{"compound": "Ge-substituted perovskite SrTiO3 (1 Ge on Ti sites per 4 formula units)", "system": "fully relaxed, P4/m, pseudocubic setting, a ≤ b ≤ c", "method": "r2SCAN+rVV10", "remark": "not checked against measurements", "lattice constant a [Å]": 3.869, "lattice constant b [Å]": 3.869, "lattice constant c [Å]": 3.875, "volume per formula unit [Å³]": 58.01, "mean bond angle at the anions that join octahedra [degrees]": 176.8}
{"compound": "amorphous In-Ga-Zn oxide (In:Ga:Zn = 3:1:2)", "system": "O atom (neighbours Zn at 1.97 Å (which has 4 O), Zn at 2.02 Å (4 O), In at 2.08 Å (5 O), Zn at 2.10 Å (5 O); 2.47 Å from the defect) at an O vacancy (charge +2; the missing O was bonded to 2 In and 2 Zn; nearest metals Zn at 2.1 Å, In at 2.4 Å, In at 2.5 Å, Zn at 2.5 Å and In at 3.2 Å)", "method": "HSE06 on r2SCAN geometries", "remark": "such values missed their lab check; a learned potential made the glass; the sign means little, as η is near 1", "quadrupole coupling C_Q of ¹⁷O [MHz]": -2.83, "field-gradient asymmetry η": 0.89}
{"compound": "Ta at the Σ11 (113)[1-10] symmetric tilt grain boundary of fcc Cu", "system": "area per solute atom of 0.85 nm²", "method": "RPBE", "remark": "only its sign in r2SCAN was checked against measurements", "Rice-Wang change in the work of separation per solute atom (negative if embrittling) (solute at its most stable site on either fracture surface) [eV]": -0.06}
{"compound": "gas-phase dissociation Rh(hfac)(cod)⁺ → Rh(cod) + hfac⁺ (rearranged)", "system": "cod: 1,5-cyclooctadiene, hfac: hexafluoroacetylacetonato", "method": "ωB97M-V//ωB97X-D3(BJ)", "remark": "not checked against measurements", "dissociation energy at 0 K [eV]": 7.18}
{"compound": "interstitial F in amorphous In-Ga-Zn-O with an In:Ga:Zn atomic ratio of 4:1:1", "system": "site occupied as fluoride at defect charge -1, F bound 1.88 Å from Ga and 2.32 Å from In, electron chemical potential at the CBM, ½F2 reference state", "method": "r²SCAN", "remark": "a learned potential made the glass; not checked against measurements; one site in one model", "formation energy (charge -1) [eV]": -2.64}
{"compound": "IGZO (InGaZnO4)", "space_group": "P2/m", "system": "N_i, cation-ordered cell, M = 0 μB at charge +3, M = 1 μB at charge +2", "method": "HISS", "remark": "an unsure charge correction; such values missed their lab check", "relaxation energy (charge +3, from the geometry of charge +2) [eV]": 1.55, "Huang Rhys factor (charge +3, from the geometry of charge +2)": 46, "effective phonon energy (charge +3, along the +3/+2 configuration coordinate) [meV]": 31, "relaxation energy (charge +2, from the geometry of charge +3) [eV]": 1.64, "Huang Rhys factor (charge +2, from the geometry of charge +3)": 49, "effective phonon energy (charge +2, along the +3/+2 configuration coordinate) [meV]": 31}
{"compound": "CH3N adsorbed on N-terminated ε-TaN(10-11)", "method": "rev-vdW-DF2", "shortest bond from adsorbate N to surface Ta [Å]": 2.02, "longest C-H bond length within the adsorbate [Å]": 1.11, "C-N bond length within the adsorbate [Å]": 1.46}
{"compound": "Ti-alloyed polar Pca2₁ Hf0.5Zr0.5O2 with Ti on 6.25% of cation sites", "system": "(001) epitaxial film, biaxial strain of 0%, alloy modelled by one Hf15Zr15Ti2O64 SQS, spatially uniform switching by oxygen transit through the metal planes, via Pbcm", "method": "PBEsol", "remark": "the same calculation in r2SCAN+rVV10 missed its lab check; real films switch at far lower fields", "intrinsic coercive field from the path's steepest slope (forward) [MV/cm]": 15.4, "intrinsic coercive field from the path's steepest slope (backward) [MV/cm]": 15.5}
{"compound": "substoichiometric polar Pca2_1 ZrO2 with uncompensated oxygen vacancies occupying 3.12% of the O sublattice", "system": "variable-cell relaxation to zero stress, Zr32O62 supercell", "method": "r²SCAN", "remark": "not checked against measurements", "Hill bulk modulus [GPa]": 198, "Hill shear modulus [GPa]": 104}
{"compound": "reaction MoBr2(CO)3(g) + e⁻ → MoBr2(CO)2⁻(g) + CO(g)", "method": "B2GP-PLYP-D3(BJ)//ωB97X-D3(BJ)", "remark": "not checked against measurements; a ground state's spin is unsure", "thermochemical threshold energy at 0 K [eV]": -1.93}
{"compound": "single H trapped at an O vacancy in amorphous In–Ga–O with an In:Ga cation ratio of 1:1", "system": "Ga–H–In bridge in charge state +1, Ga–H 1.62 Å, H–In 2.01 Å, min. H···O separation 2.65 Å", "method": "r²SCAN", "remark": "a learned potential made the glass; this method's wavenumbers just missed their lab check", "highest harmonic wavenumber of H [cm-1]": 1775, "Bader charge of H [e]": -0.46}
{"compound": "hydroxylated monoclinic HfO2(-111), with 2.3 terminal OH and 2.3 bridging OH per nm²", "system": "C atom (bonded to 3 H and In; one of 2 alike) of intact adsorbed InMe3, coverage 0.76 per nm²", "method": "r2SCAN ΔSCF on r2SCAN+rVV10 geometries", "remark": "its lab check passed, but had no case like this", "core-level C 1s binding energy (from the vacuum level of the adsorbate-free surface, calibrated to one measured line) [eV]": 288.71}
{"compound": "amorphous In-Ga-Zn oxide (In:Ga:Zn = 1:1:2)", "system": "Zn atom (bonded to 4 O at 1.92 to 2.03 Å), defect-free, quenched sample 4", "method": "HSE06 on r2SCAN geometries", "remark": "such values missed their lab check; a learned potential made the glass", "quadrupole coupling C_Q of ⁶⁷Zn [MHz]": 18.0}
{"compound": "clean TiN(100)", "system": "reaction Mo(NtBu)2(NMe2)2 → Mo(NtBu)2(NMe2)* + NMe2* (Mo(NtBu)2(NMe2)2 = bis(tert-butylimido)bis(dimethylamido)molybdenum) at a full inhibitor layer of bis(dimethylamino)dimethylsilane (bound by SiMe2(NMe2)2 → SiC4H12N* + C2H6N*; 1.1 per nm²), in-plane cell area 1.78 nm²", "method": "rev-vdW-DF2//r2SCAN+rVV10", "remark": "not checked against measurements", "transition-state energy (relative to the separated reactants) [eV]": 0.88, "activation barrier (from the adsorbed state) [eV]": 1.59, "shift of the transition-state energy by the inhibitor (inhibited less uninhibited surface, each at its best site) [eV]": 3.06}
{"compound": "gaseous GaMe2(GeH3)⁺", "system": "doublet, cation of: (germyl)dimethylgallium", "method": "ωB97X-D3(BJ)", "zero-point energy [eV]": 2.570}
{"compound": "dissociation of rearranged CHClBrI⁺ into CClBrI and H⁺ in the gas phase", "method": "ωB97M-V//ωB97X-D3(BJ)", "remark": "not checked against measurements", "dissociation energy at 0 K [eV]": 7.83}
{"compound": "the reaction CH3NH* → CH3N* + H* on Ru(0001)", "method": "optB88-vdW//rev-vdW-DF2", "remark": "not checked against measurements", "reaction energy (each species adsorbed separately) [eV]": -0.81}
{"compound": "amorphous oxide with a metal composition of In:Ga:Zn = 1:2:1", "system": "Ga atom (neighbours O at 1.87, 1.88, 1.90 and 2.02 Å; nearest metal Zn at 2.83 Å; 1.85 Å from the defect) at an O vacancy holding one H (charge 0; as H on metal; the missing O was bonded to 1 In and 2 Ga; nearest metals In at 1.7 Å, Ga at 1.8 Å, In at 2.7 Å, Ga at 2.8 Å and Ga at 3.3 Å)", "method": "r²SCAN", "remark": "not checked against measurements; a learned potential made the glass; it may ionize in a larger cell; this method's Ga and In couplings were 30 to 70% too small in two measured radicals; the isotropic part lacks core polarization; this form is never the stable one in HSE06", "isotropic ⁶⁹Ga hyperfine coupling [MHz]": 868, "principal ⁶⁹Ga hyperfine value (smallest in size) [MHz]": 838, "principal ⁶⁹Ga hyperfine value (middle in size) [MHz]": 841, "principal ⁶⁹Ga hyperfine value (largest in size) [MHz]": 924}
{"compound": "α-quartz SiO2", "space_group": "P3221", "system": "Ir on Si's site, charge +2, spin 1/2, about C2 symmetry, nucleus: Ir with 4 O at 1.77 to 1.80 Å, part of the defect and with the most spin", "method": "r2SCAN on HSE06 geometries", "remark": "transition-metal guests' couplings missed their lab check; the orbital term is left out, and may be large; the isotropic part lacks core polarization; in a test radical the isotropic part was over 25% off the all-electron value", "axial ¹⁹³Ir hyperfine coupling b (A∥ = a + 2b) [MHz]": -14.8}
{"compound": "SiCO glass without hydrogen (carbon content 9 at.%, represented by Si42C10O64)", "system": "one N2 molecule", "method": "r2SCAN on r2SCAN+rVV10 geometries", "remark": "not checked against measurements; the glass is a bond-switching model; for the intact gas, which may also react with the glass", "solution energy at the lowest site (from the free gas, negative if bound, median over 5 cells) [eV]": -0.09}
{"compound": "monoclinic gallium(III) oxide", "system": "S_O, charge 0, on the O site with 3 Ga at 1.84 to 1.94 Å, atom: O with 3 Ga at 1.85 to 1.95 Å, 2.8 Å from the defect", "method": "r²SCAN", "Bader charge of O (ground state) [e]": -1.29, "change in the Bader charge of O (from the perfect crystal) [e]": 0.01}
{"compound": "initially clean Si(100)-p(2×2) (asymmetric dimers) with 5.1 HF/nm² added", "system": "recoil ejection of F from the surface, outermost F atom with 1 F-Si bond to the surface, recoil along the outward surface normal, 1.18 nm² cell, 0 K", "method": "r2SCAN molecular dynamics", "remark": "this method missed its lab check on differences between elements' cohesive energies", "threshold recoil energy [eV]": 7.66, "ratio of the threshold recoil energy to the frozen-atom removal energy": 1.23}
{"compound": "product complex of the gas-phase silylation Cu(acac)2 + SiH4 → Cu(SiH3)(acac) + Hacac", "system": "doublet; Hacac: acetylacetone (enol), acac: acetylacetonate", "method": "ωB97X-D3(BJ)", "Cu-O distance (bond that the reaction breaks) [Å]": 2.09, "Cu-O Mayer bond order (bond that the reaction breaks)": 0.28, "H-Si distance (bond that the reaction breaks) [Å]": 4.15, "H-Si Mayer bond order (bond that the reaction breaks)": 0.00, "Cu-Si distance (bond that the reaction forms) [Å]": 2.33, "Cu-Si Mayer bond order (bond that the reaction forms)": 0.88}
{"compound": "gas-phase dissociation NiCl2(NHMe2) → NiCl(NHMe2) + Cl", "method": "ωB97M-V//ωB97X-D3(BJ)", "remark": "not checked against measurements", "bond dissociation energy at 0 K [eV]": 3.36}